Formula  Symmetry  System  Theory  Strain normal to the (001) plane [%]
Ti$_{3}$RuCoCu  #139  biaxially strained by +1.5% in the (001) plane  r2SCAN  -1.742